When CsOsC₃O₃Cl₃ (P2₁/c) is calculated with r2SCAN, the C–O nearest-neighbor distance is 1.14 angstrom, the Os–C nearest-neighbor distance is 1.88 angstrom, the Os–Cl nearest-neighbor distance is 2.44 angstrom and the Cs–O nearest-neighbor distance is 3.38 angstrom.

We ran r2SCAN on TiRuPt (Amm2) and found that its Ti–Ru nearest-neighbor distance is 2.61 angstrom, its Ru–Pt nearest-neighbor distance is 2.70 angstrom and its Ti–Pt nearest-neighbor distance is 2.70 angstrom.

When Y₆PtIn₂ (P-62m) is calculated with r2SCAN, the Y–Pt nearest-neighbor distance is 2.88 angstrom and the Y–In nearest-neighbor distance is 3.29 angstrom.

When Ag₃AlSn (P2₁/m) is calculated with r2SCAN, the Ag–Al nearest-neighbor distance is 2.71 angstrom and the Ag–Sn nearest-neighbor distance is 2.84 angstrom.

When Ba₃Sr₂Ca₂ (C2/m) is calculated with r2SCAN, the Ba–Ca nearest-neighbor distance is 3.99 angstrom, the Ba–Ba nearest-neighbor distance is 4.03 angstrom and the Sr–Sr nearest-neighbor distance is 4.14 angstrom.

We ran r2SCAN on Y₄MgCo (F-43m) and found that its Y–Co nearest-neighbor distance is 2.78 angstrom, its Mg–Mg nearest-neighbor distance is 3.03 angstrom and its Y–Mg nearest-neighbor distance is 3.32 angstrom.

We ran r2SCAN+U on Sr₂FeAmO₆ (Fm-3m) and found that its Fe–O nearest-neighbor distance is 1.98 angstrom, its Am–O nearest-neighbor distance is 2.11 angstrom and its Sr–O nearest-neighbor distance is 2.89 angstrom.

We ran r2SCAN on beta-Ti₃Au and found that its Ti–Ti nearest-neighbor distance is 2.54 angstrom and its Ti–Au nearest-neighbor distance is 2.84 angstrom.

We ran r2SCAN+U on Sr₂NiWO₆ (C2/m) and found that its W–O nearest-neighbor distance is 1.92 angstrom, its Ni–O nearest-neighbor distance is 2.06 angstrom and its Sr–O nearest-neighbor distance is 2.54 angstrom.

We ran r2SCAN+rVV10 on Cs₂TlP (Imm2) and found that its Tl–P nearest-neighbor distance is 2.72 angstrom and its Cs–P nearest-neighbor distance is 3.52 angstrom.

We ran r2SCAN+U on CoPuO4(OH)2 (P-1) and found that its O–H nearest-neighbor distance is 0.97 angstrom, its Pu–O nearest-neighbor distance is 1.87 angstrom and its Co–O nearest-neighbor distance is 1.89 angstrom.

When Au₂PbP₂ (Cmcm) is calculated with r2SCAN, the P–P nearest-neighbor distance is 2.21 angstrom, the Au–P nearest-neighbor distance is 2.34 angstrom and the Au–Pb nearest-neighbor distance is 2.89 angstrom.